Computed values

- vacancy-compensated Gd-doped Pca2₁ ZrO₂, Gd on 6.25% of cation sites and vacancies on 1.56% of O sites, (111) film with εxx = εyy = +1% in the film plane, one quasirandom Zr₃₀Gd₂O₆₃ supercell, monodomain, index 1 for the long axis, index 3 for the polarization direction relative to fluorite: GGA-PBEsol (remark: not checked against measurements) piezoelectric strain coefficient d33,f of a clamped thin film, normal to the film plane 0.45 pm/V
- Zn/Ti co-substituted wurtzite AlN with cation-site fractions of 8.33% Zn and 8.33% Ti, single-domain (0001) epitaxial film, +3% biaxial strain, alloy modeled by one Al₄₀Zn₄Ti₄N₄₈ SQS: LDA (remark: the same calculation in r2SCAN+rVV10 missed its lab check) piezoelectric strain coefficient d33,f of a clamped thin film, normal to the film plane 12.72 pm/V
- wurtzite AlN with Zn on 16.7% of the cation sites and Hf on 16.7% of the cation sites, (0001) film at -2% biaxial strain, one quasi-random Al32Zn8Hf8N48 cell, single domain: GGA-PBEsol (remark: the same calculation in r2SCAN+rVV10 missed its lab check) piezoelectric strain coefficient d33,f of a clamped thin film, normal to the film plane 5.86 pm/V
- Sc-doped wurtzite GaN with Sc on 16.7% of cation sites, single-domain (0001) epitaxial film, -3% biaxial strain, alloy modeled by one Ga₄₀Sc₈N₄₈ SQS: r2SCAN+rVV10 (remark: this method missed its lab check) piezoelectric strain coefficient d33,f of a clamped thin film, normal to the film plane 1.49 pm/V
- wurtzite AlN:Si with 6.25% cation-site substitution and 2.08% of cation sites vacant for charge compensation, single-domain (0001) epitaxial film, -2% biaxial strain, alloy modeled by one Al₄₄Si₃N₄₈ SQS: r2SCAN+rVV10 (remark: this method missed its lab check) piezoelectric strain coefficient d33,f of a clamped thin film, normal to the film plane 2.74 pm/V
- Ca/Zr co-substituted wurtzite AlN with cation-site fractions of 16.7% Ca and 16.7% Zr, single-domain (0001) epitaxial film, +2% biaxial strain, alloy modeled by one Al₃₂Ca₈Zr₈N₄₈ SQS: GGA-PBEsol (remark: the same calculation in r2SCAN+rVV10 missed its lab check) piezoelectric strain coefficient d33,f of a clamped thin film, normal to the film plane 14.89 pm/V
- vacancy-compensated Lu-doped Pca2₁ Hf₀.₅Zr₀.₅O₂, Lu on 6.25% of cation sites and vacancies on 1.56% of O sites, (111) film with εxx = εyy = +2% in the film plane, one quasirandom Hf₁₅Zr₁₅Lu₂O₆₃ supercell, monodomain, index 1 for the long axis, index 3 for the polarization direction relative to fluorite: GGA-PBEsol (remark: not checked against measurements) piezoelectric strain coefficient d33,f of a clamped thin film, normal to the film plane 0.58 pm/V
- vacancy-compensated Sr-doped Pca2₁ HfO₂, Sr on 3.12% of cation sites and vacancies on 1.56% of O sites, (001) film with εxx = εyy = -1% in the film plane, one quasirandom Hf₃₁SrO₆₃ supercell, monodomain, index 1 for the long axis, index 3 for the polarization direction relative to fluorite: LDA (remark: not checked against measurements) piezoelectric strain coefficient d33,f of a clamped thin film, normal to the film plane -3.09 pm/V
- La-doped wurtzite GaN with La on 33.3% of cation sites, single-domain (0001) epitaxial film, +1% biaxial strain, alloy modeled by one Ga₃₂La₁₆N₄₈ SQS: r2SCAN+rVV10 (remark: this method missed its lab check) piezoelectric strain coefficient d33,f of a clamped thin film, normal to the film plane 6.24 pm/V
- wurtzite Al0.75Sc0.25N with Zr on 6.25% of the cation sites and compensating vacancies on 2.08% of the cation sites, (0001) film at -3% biaxial strain, one quasi-random Al32Sc12Zr3N48 cell, single domain: GGA-PBEsol (remark: the same calculation in r2SCAN+rVV10 missed its lab check) piezoelectric strain coefficient d33,f of a clamped thin film, normal to the film plane 8.08 pm/V
- Mg/Zr co-substituted wurtzite AlN with cation-site fractions of 16.7% Mg and 16.7% Zr, single-domain (0001) epitaxial film, +3% biaxial strain, alloy modeled by one Al₃₂Mg₈Zr₈N₄₈ SQS: GGA-PBEsol (remark: the same calculation in r2SCAN+rVV10 missed its lab check) piezoelectric strain coefficient d33,f of a clamped thin film, normal to the film plane 27.58 pm/V
- wurtzite GaN with Y on 8.33% of the cation sites, (0001) film at -2% biaxial strain, one quasi-random Ga44Y4N48 cell, single domain: LDA (remark: the same calculation in r2SCAN+rVV10 missed its lab check) piezoelectric strain coefficient d33,f of a clamped thin film, normal to the film plane 2.17 pm/V
- vacancy-compensated Ca-doped Pca2₁ ZrO₂, Ca on 3.12% of cation sites and vacancies on 1.56% of O sites, (111) film with εxx = εyy = -3% in the film plane, one quasirandom Zr₃₁CaO₆₃ supercell, monodomain, index 1 for the long axis, index 3 for the polarization direction relative to fluorite: GGA-PBEsol (remark: not checked against measurements) piezoelectric strain coefficient d33,f of a clamped thin film, normal to the film plane -6.86 pm/V
- polar orthorhombic Hf₀.₅Zr₀.₅O₂ with Ti substituting for 6.25% of the cations, (111) film with εxx = εyy = +2% in the film plane, one quasirandom Hf₁₅Zr₁₅Ti₂O₆₄ supercell, monodomain, index 1 for the long axis, index 3 for the polarization direction relative to fluorite: r2SCAN+rVV10 (remark: not checked against measurements) piezoelectric strain coefficient d33,f of a clamped thin film, normal to the film plane -1.45 pm/V
- wurtzite GaN, (0001) film at -2% biaxial strain, single domain: GGA-PBEsol (remark: not checked against measurements) piezoelectric strain coefficient d33,f of a clamped thin film, normal to the film plane 1.29 pm/V
- polar orthorhombic HfO₂ with Ce substituting for 6.25% of the cations, (111) film with εxx = εyy = -3% in the film plane, one quasirandom Hf₃₀Ce₂O₆₄ supercell, monodomain, index 1 for the long axis, index 3 for the polarization direction relative to fluorite: LDA (remark: not checked against measurements) piezoelectric strain coefficient d33,f of a clamped thin film, normal to the film plane -3.51 pm/V
- wurtzite ZnO with Be on 8.33% of the cation sites, (0001) film at +1% biaxial strain, one quasi-random Zn44Be4O48 cell, single domain: r2SCAN+rVV10 (remark: this method missed its lab check) piezoelectric strain coefficient d33,f of a clamped thin film, normal to the film plane 6.66 pm/V
- Sr-doped wurtzite ZnO with Sr on 25% of cation sites, fully relaxed, single Zn₃₆Sr₁₂O₄₈ SQS, single domain: LDA (remark: the same calculation in r2SCAN+rVV10 missed its lab check) d33,f piezo coefficient of a clamped thin film (c-axis direction) 9.52 pm/V
- Gd-doped wurtzite GaN with Gd on 33.3% of cation sites, single-domain (0001) epitaxial film, -1% biaxial strain, alloy modeled by one Ga₃₂Gd₁₆N₄₈ SQS: r2SCAN+rVV10 (remark: this method missed its lab check) piezoelectric strain coefficient d33,f of a clamped thin film, normal to the film plane 5.57 pm/V
- vacancy-compensated Ba-doped Pca2₁ ZrO₂, Ba on 3.12% of cation sites and vacancies on 1.56% of O sites, (001) film with εxx = εyy = +2% in the film plane, one quasirandom Zr₃₁BaO₆₃ supercell, monodomain, index 1 for the long axis, index 3 for the polarization direction relative to fluorite: LDA (remark: not checked against measurements) piezoelectric strain coefficient d33,f of a clamped thin film, normal to the film plane -7.07 pm/V
- polar orthorhombic (Pca21) Hf0.5Zr0.5O2 with Mg on 3.12% of the cation sites and compensating vacancies on 1.56% of the O sites, (111) film at -1% biaxial strain, one quasi-random Zr16Hf15MgO63 cell, single domain, axis 1 the long one and 3 along the polarization as counted from fluorite: r2SCAN+rVV10 (remark: not checked against measurements) piezoelectric strain coefficient d33,f of a clamped thin film, normal to the film plane -2.47 pm/V
- Lu-doped wurtzite GaN with Lu on 8.33% of cation sites, single-domain (0001) epitaxial film, -3% biaxial strain, alloy modeled by one Ga₄₄Lu₄N₄₈ SQS: r2SCAN+rVV10 (remark: this method missed its lab check) piezoelectric strain coefficient d33,f of a clamped thin film, normal to the film plane 1.22 pm/V
- Y-doped wurtzite Al₀.₆₇Sc₀.₃₃N with Y on 16.7% of cation sites, single-domain (0001) epitaxial film, +2% biaxial strain, alloy modeled by one Al₂₄Sc₁₆Y₈N₄₈ SQS: LDA (remark: the same calculation in r2SCAN+rVV10 missed its lab check) piezoelectric strain coefficient d33,f of a clamped thin film, normal to the film plane 32.14 pm/V
- polar orthorhombic ZrO₂ with Ti substituting for 18.8% of the cations, zero stress, single Zr₂₆Ti₆O₆₄ SQS, single domain, axis 1 ∥ long axis, axis 3 ∥ P (fluorite reference): HSE (remark: not checked against measurements; functionals disagree widely) d33,f piezo coefficient of a clamped thin film (c-axis direction) -6.36 pm/V